Crystal	System	Functional	Remark	log10 of the reverse rate constant in s⁻¹ at 250 °C
amorphous HfO2 with 6.7 F per nm²	reaction MoO2Cl2 → MoO2Cl* + Cl* (with one of the surface's O pulled off it and onto the Mo in the product's settled form), 1.19 nm² cell, gas at 10 Pa	transition-state theory on HSE06-D3(BJ)//r²SCAN+rVV10	r2SCAN+rVV10 missed its lab check on sticking probabilities; one patch of a glass that a learned potential made; the slab has a lower form	2.1